{"compound": "NH2 adsorbed on GaN(10-10), with one NH2 on each top Ga and one H on each top N", "system": "coverage 1.01 per nm², intact", "method": "r2SCAN+rVV10", "smallest H-acceptor separation among surface-donated N-H···N hydrogen bonds [angstrom]": 2.12, "largest change in N-H bond length on adsorption [angstrom]": -0.003}